Simulation summary

Within r2SCAN with HSE06's shift, amorphous Hf83Sr9Si8 oxide (remark: a learned potential made the glass) is found to have a computed Tauc-plot optical bandgap of 5.67 eV and a refractive index at 633 nm of 2.010.
Within r2SCAN with HSE06's shift, melt-quenched amorphous SnGeTeSe (atomic ratio Sn:Ge:Te:Se = 6:21:38:35) (remark: a learned potential made the glass; this method failed a lab check: Tauc gap, between like materials) is found to have a computed Tauc-plot optical bandgap of 0.823 eV.
melt-quenched amorphous SiO (atomic ratio Si:O = 91:9, 2.453 g/cm3) was studied in r2SCAN+rVV10 (remark: a learned potential made the glass), where its modulus of elasticity equals 118 GPa, its average bond distance equals 2.278 angstrom, its formation energy equals -0.114 eV atom⁻¹ and its hydrostatic pressure P equals 2.7 GPa.
melt-quenched amorphous Hf–Sc–O (24.9 at.% Hf, 10.2 at.% Sc and 65 at.% O) was studied in r2SCAN with HSE06's shift (remark: a learned potential made the glass), where its computed Tauc-plot optical bandgap equals 5.50 eV and its refractive index at 633 nm equals 2.115.
melt-quenched amorphous In–Ga–O (29.2 at.% In, 10.8 at.% Ga and 60 at.% O) was studied in r2SCAN+rVV10 (remark: a learned potential made the glass), where its dens. equals 6.431 g/cc, its modulus of elasticity equals 102 GPa, its ⟨CN_cation⟩ equals 5.28, its average bond distance equals 2.089 angstrom and its formation energy equals -1.83 eV atom⁻¹.
melt-quenched amorphous Al–B–Si–Y–O (13.3 at.% Al, 10.3 at.% B, 9.9 at.% Si, 4.6 at.% Y and 62 at.% O) was studied in r²SCAN (remark: a learned potential made the glass), where its DC dielectric constant equals 6.92.
Within r2SCAN+rVV10, melt-quenched amorphous Zn–Sn–O (21 at.% Zn, 19.4 at.% Sn and 59.7 at.% O) (remark: a learned potential made the glass) is found to have a dens. of 6.224 g/cc, a modulus of elasticity of 119 GPa, a ⟨CN_cation⟩ of 5.12, an average bond distance of 2.038 angstrom and a formation energy of -1.69 eV atom⁻¹.
Within r2SCAN+rVV10, melt-quenched amorphous Ba–Nb–La–Si–O (15.7 at.% Ba, 15.3 at.% Nb, 2.9 at.% La, 2.6 at.% Si and 63.5 at.% O) (remark: a learned potential made the glass) is found to have a dens. of 4.935 g/cc, a modulus of elasticity of 51.3 GPa, a ⟨CN_cation⟩ of 6.37, an average bond distance of 2.413 angstrom and a formation energy of -3.18 eV atom⁻¹.
Within r2SCAN+rVV10, melt-quenched amorphous Al–Hf–Ti–O (17.4 at.% Al, 13.4 at.% Hf, 5.4 at.% Ti and 63.8 at.% O) (remark: a learned potential made the glass) is found to have a dens. of 6.134 g/cc, a modulus of elasticity of 161 GPa, a ⟨CN_cation⟩ of 5.55, an average bond distance of 1.968 angstrom and a formation energy of -3.43 eV atom⁻¹.
melt-quenched amorphous Hf–Al–O–N (22 at.% Hf, 16.6 at.% Al, 46 at.% O and 15.3 at.% N) was studied in r²SCAN (remark: a learned potential made the glass), where its DC dielectric constant equals 16.4.
Within r²SCAN, melt-quenched amorphous Ta–La–O (26.3 at.% Ta, 3.2 at.% La and 70.5 at.% O) (remark: a learned potential made the glass) is found to have a DC dielectric constant of 19.3.
melt-quenched amorphous SiAsTe (atomic ratio Si:As:Te = 33:9:58) was studied in r2SCAN with HSE06's shift (remark: a learned potential made the glass), where its refractive index at 1550 nm equals 3.056.